DFT results

Crystal, System, Functional, Remark, Result
amorphous GaZnO_x (Ga/Zn = 1/5), "O atom (bonded to 4 Zn; 3.97 Å from the defect) at interstitial H (charge -1; as a hydroxyl; nearest metals Zn at 2.5 Å, Zn at 2.5 Å, Zn at 2.6 Å, Zn at 2.6 Å and Zn at 2.9 Å)", DFT-r2SCAN, "such values missed their lab check; a learned potential made the glass; it may ionize in a larger cell; metals trap two of the electrons, and in HSE06 such forms are almost never as stable as charge +1; includes a lasting rearrangement of the glass", quadrupole coupling C_Q of ¹⁷O 4.50 MHz; field-gradient asymmetry η 0.30
a-In–Ga–Zn–O with cation ratio In:Ga:Zn = 4:2:3, "O atom (bonded to 3 In and 1 Zn; 2.92 Å from the defect) at an O vacancy (charge +2; the missing O was bonded to 4 In; nearest metals In at 2.3 Å, In at 2.5 Å, In at 2.6 Å, Zn at 3.2 Å and In at 3.4 Å)", DFT-r2SCAN, such values missed their lab check; a learned potential made the glass, quadrupole coupling C_Q of ¹⁷O 1.95 MHz; field-gradient asymmetry η 0.68
Ga2O3 with an amorphous structure, "O atom (bonded to 4 Ga; 3.99 Å from the defect) at interstitial H (charge +1; as a hydroxyl; nearest metals Ga at 2.3 Å, Ga at 2.4 Å, Ga at 2.7 Å, Ga at 2.7 Å and Ga at 3.0 Å)", DFT-r2SCAN, such values missed their lab check; a learned potential made the glass, quadrupole coupling C_Q of ¹⁷O 3.80 MHz; field-gradient asymmetry η 0.22
amorphous InZnO_x (In/Zn = 1/5), "O atom (bonded to 1 In and 3 Zn; 2.97 Å from the defect) at an O vacancy (charge 0; the missing O was bonded to 4 Zn; nearest metals Zn at 1.6 Å, Zn at 1.7 Å, Zn at 1.8 Å, Zn at 2.0 Å and Zn at 3.4 Å)", DFT-r2SCAN, such values missed their lab check; a learned potential made the glass, quadrupole coupling C_Q of ¹⁷O 2.86 MHz; field-gradient asymmetry η 0.09
amorphous InZnO_x (In/Zn = 1/2), "O atom (bonded to 2 In and 2 Zn at 2.03 to 2.24 Å), pristine, quenched model 5", LAK on r²SCAN geometries, such values missed their lab check; a learned potential made the glass, quadrupole coupling C_Q of ¹⁷O 3.93 MHz
a-In–Ga–Zn–O with cation ratio In:Ga:Zn = 10:1:1, "O atom (bonded to 4 In; 2.94 Å from the defect) at an O vacancy holding two H (charge +2; as one H on metal and a hydroxyl; the missing O was bonded to 3 In and 1 Ga; nearest metals Ga at 1.8 Å, In at 2.2 Å, In at 2.5 Å, In at 2.8 Å and In at 3.6 Å)", LAK on r²SCAN geometries, such values missed their lab check; a learned potential made the glass; includes a lasting rearrangement of the glass, quadrupole coupling C_Q of ¹⁷O -2.39 MHz
amorphous Ga-Zn oxide (Ga:Zn = 1:2), "O atom (bonded to 1 Ga and 2 Zn at 1.80 to 1.91 Å), defect-free, quenched sample 5", LAK on r²SCAN geometries, "such values missed their lab check; a learned potential made the glass; the sign means little, as η is near 1", quadrupole coupling C_Q of ¹⁷O 4.86 MHz
amorphous GaZnO_x (Ga/Zn = 1/1), "O atom (bonded to 4 Zn; 2.67 Å from the defect) at interstitial H (charge -1; as H on metal; nearest metals Ga at 1.5 Å, Zn at 2.1 Å, Ga at 2.7 Å, Zn at 2.9 Å and Ga at 3.1 Å)", DFT-r2SCAN, such values missed their lab check; a learned potential made the glass; usually not the lowest form at this charge, quadrupole coupling C_Q of ¹⁷O 3.23 MHz; field-gradient asymmetry η 0.59
amorphous InGaO_x (In/Ga = 1/2), "O atom (bonded to 1 In and 2 Ga; 3.87 Å from the defect) at interstitial H (charge +1; as a hydroxyl; nearest metals Ga at 2.5 Å, Ga at 2.6 Å, Ga at 2.8 Å, Ga at 2.9 Å and In at 3.1 Å)", LAK on r²SCAN geometries, such values missed their lab check; a learned potential made the glass; includes a lasting rearrangement of the glass, quadrupole coupling C_Q of ¹⁷O 3.67 MHz
amorphous GaZnO_x (Ga/Zn = 2/1), "O atom (bonded to 2 Ga and 1 Zn at 1.82 to 2.03 Å) (the higher in coupling of 2 such), pristine, quenched model 3", LAK on r²SCAN geometries, such values missed their lab check; a learned potential made the glass, quadrupole coupling C_Q of ¹⁷O 5.41 MHz
a-In–Ga–Zn–O with cation ratio In:Ga:Zn = 4:1:1, "O atom (bonded to 3 In and 1 Zn; 2.71 Å from the defect) at an O vacancy with one H 2.9 Å away (charge -1; as H on metal; the missing O was bonded to 3 In and 1 Zn; the metals nearest to the vacant site are In at 1.9 Å, In at 2.1 Å, Zn at 2.2 Å, In at 2.2 Å and In at 3.6 Å)", LAK on r²SCAN geometries, "such values missed their lab check; a learned potential made the glass; it may ionize in a larger cell; metals trap two of the electrons, and in HSE06 such forms are almost never as stable as charge +1", quadrupole coupling C_Q of ¹⁷O 3.96 MHz
a-In–Ga–Zn–O with cation ratio In:Ga:Zn = 2:1:3, "O atom (bonded to 3 In and 1 Zn; 3.04 Å from the defect) at an O vacancy holding two H (charge 0; as two H on metals; the missing O was bonded to 2 In and 2 Zn; nearest metals In at 2.2 Å, In at 2.2 Å, Zn at 2.4 Å, Zn at 3.1 Å and Zn at 3.1 Å)", HSE06 on r²SCAN geometries, such values missed their lab check; a learned potential made the glass, quadrupole coupling C_Q of ¹⁷O 2.31 MHz